Computed values

Ta4W2TiAl (P4/mmm) (2 + 2 superlattice) was studied in r²SCAN+SOC, where its formation energy per atom equals -0.08 eV per atom.

Within r2SCAN, Y6AsPTe4 (P21/m) (2 + 2 superlattice) is found to have a formation energy per atom of -1.70 eV per atom.

Cu3Ru3Ir2 (P-6m2) (1 + 1 superlattice) was studied in rev-vdW-DF2 (remark: doubtful: it includes the strain energy of another functional's geometry), where its formation energy per atom equals 0.22 eV per atom.

ZrScAl (P3m1) (4 + 4 superlattice) was studied in MACE-MPA-0 (machine-learned potential), where its formation energy per atom equals -0.34 eV per atom.

BaSrHgSn (P4/mmm) (1 + 1 superlattice) was studied in AM05 (remark: doubtful: it includes the strain energy of another functional's geometry), where its formation energy per atom equals -0.60 eV per atom.

Within optB86b-vdW, A15 Cr3Pt (Pm-3n) (remark: doubtful: it includes the strain energy of another functional's geometry) is found to have a formation energy per atom of -0.01 eV per atom.

Within MACE-MPA-0 (machine-learned potential), Ag2Cd2InGa (Pm) is found to have a formation energy per atom of 0.00 eV per atom.

Within PBEsol, VIr2 (C2/m) is found to have a formation energy per atom of -0.42 eV per atom.

CrCoGe (P63/mmc) was studied in LAK (remark: doubtful: it includes the strain energy of another functional's geometry), where its formation energy per atom equals 0.17 eV per atom.

Within PET-OMat-S (machine-learned potential), Ti2Zn3Rh3 (R-3m) (1 + 1 superlattice) is found to have a formation energy per atom of -0.47 eV per atom.

Within AM05, La2NiCuAs2 (P-6m2) is found to have a formation energy per atom of -1.01 eV per atom.

Within optB88-vdW, half-Heusler YbPtSb (remark: doubtful: it includes the strain energy of another functional's geometry) is found to have a formation energy per atom of -0.99 eV per atom.

Within r²SCAN-L, Ni2AlB2 (Cmmm) (remark: doubtful: it includes the strain energy of another functional's geometry) is found to have a formation energy per atom of -0.21 eV per atom.

Within r2SCAN, ZnHgAs2P2 (P2221) (2 + 2 superlattice) is found to have a formation energy per atom of -0.04 eV per atom.

WNi2 (Cmcm) was studied in SevenNet-0 (machine-learned potential), where its formation energy per atom equals -0.14 eV per atom.

Within PBEsol, Cr2Co2SiGe (P-3m1) (2 + 2 superlattice) is found to have a formation energy per atom of -0.24 eV per atom.

Within MACE-MPA-0 (machine-learned potential), ZnHg2SSe2 (Cmc21) is found to have a formation energy per atom of -0.37 eV per atom.

NiZnGa (P42/mmc) was studied in PBEsol, where its formation energy per atom equals -0.29 eV per atom.

Mo4Rh2CoNi (Pmm2) (1 + 1 superlattice) was studied in WC (remark: doubtful: it includes the strain energy of another functional's geometry), where its formation energy per atom equals -0.11 eV per atom.

Within r2SCAN, orthorhombic rhodium silicide is found to have a formation energy per atom of -0.84 eV per atom. Experimentally, RhSi (P213) has a formation enthalpy of -122.17 kJ/mol.

Within LDA, ZnSnTe2 (R-3m) (1 + 1 superlattice) is found to have a formation energy per atom of -0.20 eV per atom.

Within r2SCAN, LiSmTe2 (R-3m) is found to have a formation energy per atom of -1.44 eV per atom.

Within MACE-MPA-0 (machine-learned potential), Ti3Zn (Pm-3m) is found to have a formation energy per atom of -0.11 eV per atom.

TaPt3 (P-6m2) was studied in AM05 (remark: doubtful: it includes the strain energy of another functional's geometry), where its formation energy per atom equals -0.33 eV per atom.